Compound; Space group; System; Functional; Remark; Result
Si-I; -; complex formed by tellurium at a substitutional site and a carbon interstitial; HSE; the host may rearrange around Te_Si–C_i(+1); Eb (positive if bound) for (Te_Si-C_i)⁺ from Te_Si⁺ + C_i⁰ 1.24 eV
α-quartz GeO2; P3_121, No. 152; complex formed by germanium-site aluminum and germanium-site hafnium; HSE; the host may rearrange around Al_Ge–Hf_Ge(+1); Eb (positive if bound) for (Al_Ge-Hf_Ge)⁺ from Al_Ge⁺ + Hf_Ge⁰ 0.08 eV
alpha-Al2O3; -; complex formed by aluminum-site magnesium and aluminum-site magnesium; HSE; the host may rearrange around Mg_Al–Mg_Al(+2); Eb (positive if bound) for Fermi energy at the valence band edge -0.06 eV
low quartz (SiO2); -; complex formed by silicon-site boron and a fluorine interstitial; PBE0; "B_Si–F_i(-2) is lower with its parts further apart; B_Si–F_i can rearrange into a lower defect; F_i can rearrange into a lower defect"; Eb (positive if bound) for (B_Si-F_i)²⁻ from B_Si⁻ + F_i⁻ -1.48 eV